Calculated properties

r2SCAN ΔSCF on r2SCAN+rVV10 geometries run on clean Rh(111), surface Rh atom (bonded to 9 Rh, and to C of the adsorbate; 0.1 Å above the adsorbate-free surface's top heavy atom) beside intact adsorbed CF3COOH, adsorbed at an areal density of 1.01/nm² (remark: its lab check passed, but had no case like this) finished: binding energy of the Rh 3d5/2 photoemission line (zero at the Fermi level, calibrated using one measured line) = 307.07 eV, Rh 3d5/2 chemical shift referenced to the substrate's own Rh 3d5/2 line = -0.15 eV, initial-state contribution to the Rh 3d5/2 core-level shift relative to the substrate peak = -0.44 eV, Rh 3d5/2 XPS shift due to final-state effects, measured from the substrate's own peak = 0.29 eV
scalar-relativistic r2SCAN run on isolated system of one neutral sulfur atom and one neutral scandium atom, lowest electronic state found, interaction energy divided by the bare nuclear Coulomb repulsion (remark: not checked against measurements) finished: Coulomb screening function at an internuclear distance of 1 Å = 0.0153, Coulomb screening function at an internuclear distance of 1.1 Å = 0.0107, Coulomb screening function at an internuclear distance of 1.2 Å = 0.00755, Coulomb screening function at an internuclear distance of 1.3 Å = 0.00524, Coulomb screening function at an internuclear distance of 1.4 Å = 0.00328, Coulomb screening function at an internuclear distance of 1.5 Å = 0.00167